DFT results

Q: What does PBEsol give for aluminum diboride in P6/mmm (+2% strain applied along the [11-20] axis)?
A: The DOS within ~0.2 eV of E_F is 0.124 states/eV per atom, the strain energy per atom is 5.744 meV/atom and the uniaxial stress (tension positive) is 10.69 GPa.

Task: estimate the AM05 result for a freestanding sheet of molybdenum ditelluride.
Answer: DOS within ~0.2 eV of E_F 0.222 states/eV per atom

Q: What does BEEF-vdW give for CrSe4Ta2 in C2/m (using the HfTa2Se4 cell parameters)?
A: The DOS within ~0.2 eV of E_F is 0.527 states/eV per atom, the spin polarization near the Fermi level is 44.43 % and the largest atomic spin magnetic moment is 3.490 μB.

Task: estimate the PBEsol result for As3GaIn3N in R3m (at 4 GPa).
Answer: DOS within ~0.2 eV of E_F 0.138 states/eV per atom

Task: estimate the HSE06 result for WCoPt6 in Fmmm.
Answer: DOS within ~0.2 eV of E_F 0.381 states/eV per atom, spin polarization near the Fermi level 1.21 % and largest atomic spin magnetic moment 2.486 μB

Task: estimate the vdW-DF-C09 result for IrPtSi2 in Pmc2_1.
Answer: DOS within ~0.2 eV of E_F 0.158 states/eV per atom

Q: What does vdW-DF2 give for Al2LaSi2 in P4/mmm (remark: doubtful)?
A: The DOS within ~0.2 eV of E_F is 0.447 states/eV per atom.

Q: What does HSE06 give for Au3Cu4In2 in C2/m?
A: The DOS within ~0.2 eV of E_F is 0.238 states/eV per atom.

Task: estimate the rVV10 result for WSn2S4Se2 in C2/m.
Answer: DOS within ~0.2 eV of E_F 0.484 states/eV per atom

Q: What does r2SCAN+SOC give for Ge4Pd3Sr2Zn in P-4m2 (-0.5% strain applied along the [001] axis)?
A: The DOS within ~0.2 eV of E_F is 0.416 states/eV per atom, the strain energy per atom is 0.041 meV/atom and the uniaxial stress (tension positive) is -0.362 GPa.

Q: What does HSE06 give for Ir2PdSi2 in P-3m1?
A: The DOS within ~0.2 eV of E_F is 0.389 states/eV per atom, the G_VRH is 40.93 GPa, the Hill-averaged Young's modulus is 115.5 GPa, the c11 is 335.9 GPa, the c12 is 213.2 GPa and the c13 is 181.6 GPa.

Q: What does LDA give for Ca2N3V2 in C2/m?
A: The DOS within ~0.2 eV of E_F is 0.374 states/eV per atom.

Q: What does HSE06 give for AuNi2Pt2Sc in Imm2 ((001) biaxial strain, ε = +0.8%)?
A: The DOS within ~0.2 eV of E_F is 0.423 states/eV per atom, the strain energy per atom is 1.678 meV/atom and the mean in-plane normal stress in the tension-positive convention is 2.260 GPa.

Task: estimate the r²SCAN result for HfTi3C3Si in R3m (+0.5% uniaxial strain along [0001]).
Answer: DOS within ~0.2 eV of E_F 0.278 states/eV per atom, strain energy per atom 0.318 meV/atom and uniaxial stress (tension positive) 1.581 GPa

Task: estimate the HSE06 result for CoFe5Mn2 in Imm2 (remark: doubtful: the cells may be in different spin or electronic states, so their differences needn't come from the stated change).
Answer: DOS within ~0.2 eV of E_F 0.512 states/eV per atom

Task: estimate the LDA result for STe5Zr3 in P3m1.
Answer: DOS within ~0.2 eV of E_F 0.304 states/eV per atom